With N12, we obtain for β-Cr2N a N(E) within ~0.4 eV of EF of 1.111 states/eV per atom.
Calculations on Mo substituting for vanadium (Mo_V) (site 1 of 4) in V2O3F3 (#1) (substituted fraction x = 1/12) with HSE03 yield a theoretical ε(lowest unoccupied) − ε(highest occupied) of 2.506 eV, a net spin magnetization integrated over the cell of 7 μB and a highest spin magnetic moment among all atomic sites of 0.807 μB.
Calculations on the CoCu2Al4(11-20) surface (#166) (6.9-Å-thick slab) with DFT (r2SCAN) yield a γ_surf of 1.39 J m⁻².
Calculations on a neutral vacant Al site (VAl) (12-fold site) in CaMn4Al8 (#71) (26-atom supercell) with mTASK yield a N(E) within ~0.4 eV of EF of 0.434 states/eV per atom, a spin polarisation near the Fermi level of -41.91 %, a net spin magnetization integrated over the cell of 26.2 μB and a highest spin magnetic moment among all atomic sites of 3.623 μB.
With MGGAC, we obtain for the (100) surface of Ir3Zn (Imm2) (4.1 Å film) a vacuum work function of 4.52 eV.
Calculations on a neutral vacant O site (VO) in BaIr2O6 (#162) (vs. pure elements, 27 atoms/cell) with hybrid DFT (HSE06) (remark: doubtful: it includes the strain energy of another functional's geometry) yield an energy of formation of 2.64 eV.
Calculations on D03 Mg3Pr with TASK (remark: doubtful) yield a N(E) within ~0.2 eV of EF of 1.152 states/eV per atom, an avg. Fermi velocity vF of 1.731 10⁵ m/s and a spin polarisation near the Fermi level of 76.09 %.
With WC, we obtain for K2HOBr (P21/m) a cell volume per atom of 22.5 Å^3/atom.
Calculations on Fe substituting for Mo in WMoRuNi (Pmm2) (1 in 8) with DFT (PBEsol) yield a N(E) within ~0.4 eV of EF of 0.965 states/eV per atom.
Calculations on the BaYPt2(110) surface (#123) (10.1-Å-thick slab) with MS-PBEl (remark: doubtful: it includes the strain energy of another functional's geometry) yield a γ_surf of 0.67 J m⁻².
With DFT (PBEsol), we obtain for the RaAg2SiSe4(001) surface (#23) (12.5-Å-thick slab) a conduction band minimum below the vacuum level of 3.80 eV.
Calculations on the TiO2(001) surface (#62) (4.5-Å-thick slab) with WC yield a theoretical bandgap energy of 2.06 eV. In experiments on bulk TiO2 (phase not stated), the band gap is 3.2 eV (bulk).
Calculations on a neutral vacant S site (VS) (site 1 of 4) in Hf3PtS4Se4 (#8) (24-atom supercell) with HSE06+D3(BJ) yield a theoretical largest gap near EF of 1.192 eV and a theoretical ε(lowest unoccupied) − ε(highest occupied) of 1.192 eV.
Calculations on InF3 (#167) ((0001) biaxial strain, ε∥ = -1.5%) with DFT (PBEsol) yield a theoretical largest gap near EF of 4.205 eV and a theoretical ε(lowest unoccupied) − ε(highest occupied) of 4.205 eV. Experimentally, unstrained InF3 (R-3c) has a band gap of 8.2 eV.
With MS0, we obtain for Si substituting for Sn (SiSn) in Ta3Sn (#223) (substituted fraction x = 1/8) (remark: doubtful: it includes the strain energy of another functional's geometry) a substitution energy of -0.38 eV.
Calculations on the (110) surface of SrScCuSeTe2 (Cmcm) (7.9 Å film) with DFT (r2SCAN) yield an ionisation energy of 4.87 eV.